DFT results

| crystal | symmetry | theory | remark | formation energy [eV/atom] |
|---|---|---|---|---|
| Ca<sub>2</sub>ScNbO<sub>6</sub> | R-3 | PBEsol | - | -3.20 |
| Ge<sub>4</sub>Sn | R3m | optB88-vdW | - | 0.04 |
| AgCu<sub>3</sub>In<sub>2</sub> | P3m1 | r2SCAN | - | 0.20 |
| Li<sub>2</sub>CdGeBr<sub>6</sub> | R3 | r2SCAN+D3(BJ) | doubtful: it includes the strain energy of another functional's geometry | -1.33 |
| KCaScF<sub>6</sub> | P-6 | HSE06 | - | -3.78 |
| HfSnPtSe6 | Cm | HSE06+D3(BJ) | - | -0.78 |
| Mg<sub>2</sub>Zr<sub>3</sub>Cu | P4/mmm | PBEsol | - | 0.02 |
| LiIn<sub>2</sub>BiS<sub>2</sub> | I-4m2 | PBEsol | - | -0.51 |
| TeSe<sub>3</sub>O | P1 | MACE-MPA-0 (machine-learned potential) | - | -0.28 |
| YPdGa<sub>6</sub> | P4/mmm | LDA | doubtful: it includes the strain energy of another functional's geometry | -0.47 |
| KSrCO<sub>3</sub>F | P-6m2 | PBEsol+D3 | doubtful: it includes the strain energy of another functional's geometry | -2.53 |
| V<sub>2</sub>InN | P6<sub>3</sub>/mmc | PBEsol | - | -0.73 |
| Ca<sub>3</sub>AlO | Pm-3m | HSE06 | - | -1.28 |
| Au<sub>2</sub>AgSn<sub>2</sub> | P3m1 | BLYP | doubtful: it relaxed to a cell whose proportions differ from the given one's by over 8% | -0.08 |
| BaPdF<sub>6</sub> | Fm-3m | r2SCAN | - | -2.53 |
| AlBNAs | Amm2 | RPA@r2SCAN | - | -0.61 |
| AgTlSnCl5F | P1 | LAK | doubtful: it includes the strain energy of another functional's geometry | -1.42 |
| Sr2Pd2Ag | Immm | PBEsol | - | -0.51 |
| CuAg<sub>8</sub> | I4/mmm | r2SCAN+rVV10 | - | 0.04 |
| SrCuSn | P6<sub>3</sub>/mmc | BEEF-vdW | - | -0.40 |
| Ir2CuAl | P4mm | PBEsol | - | -0.18 |
| Pb5SnTe6 | C2/m | SCAN | - | -0.37 |
| Rb<sub>4</sub>HCl<sub>3</sub> | Cmmm | LDA | - | -1.79 |
| La2Zn3Al | Cm | PET-OMAD-S (machine-learned potential) | - | -0.40 |
| CuCNTe | R3m | vdW-DF-cx | - | 0.51 |
| V<sub>5</sub>Al | Cmmm | TM | - | -0.11 |
| AlGaSnI6 | R3 | SCAN+rVV10 | - | -0.79 |
| TiVAl<sub>2</sub> | I4/mmm | PET-MAD-S 1.6 (machine-learned potential) | - | -0.36 |
| RbSnP | R3m | r2SCAN | - | -0.40 |
| Nb2Ge | P-62m | LDA | doubtful: it includes the strain energy of another functional's geometry | -0.38 |
| ZnCdAs2O7 | Cc | r2SCAN | - | -1.44 |
| ScAgTe<sub>2</sub> | P-42<sub>1</sub>m | r2SCAN | - | -0.93 |